| formula | space group | case | theory | result |
|---|---|---|---|---|
| MgTeMoO6 | - | free-standing 2D crystal | BEEF-vdW | calculated largest spacing between adjacent energy levels near the Fermi level 3.219 eV; calculated energy of the lowest unoccupied state relative to the highest occupied state 3.219 eV |
| CaYPt2 | P4/mmm | (110) surface, 4.9 Å film | MS-PBEl | electronic density of states near the Fermi level (within about 0.2 eV) 0.502 states/eV per atom |
| CaLaCuTe3 | P21/m, monoclinic | (010) surface, film thickness 4.3 Å | HSE03 | electron affinity (EA) 3.15 eV |
| YSc2Sb3 | I4/mmm | - | SevenNet-0 (machine-learned potential) | shear modulus (VRH average) 17.06 GPa; Young's modulus E in the Hill approximation 46.49 GPa; elastic modulus C11 79.01 GPa; elastic modulus C12 61.76 GPa; elastic modulus C13 27.48 GPa; elastic modulus C33 114.7 GPa |